Task: estimate the harmonic transition-state theory on RPBE//rev-vdW-DF2 result for the reaction Rh(CH2CHCHCH2)(Cp)* → Rh(CH2CHCCH2)(Cp)* + H* on Rh(211) precovered with 1.7 (Cp) per nm² (1.78 nm² surface supercell) (remark: the layer rearranges into a higher form than its reference, and a lower one may exist; the search may have missed a lower arrangement of the layer; may be too fast, as any rise to the separated fragments isn't counted).
Answer: log10 of the reactive sticking coefficient at 300 °C, neglecting site blocking by the layer -17.9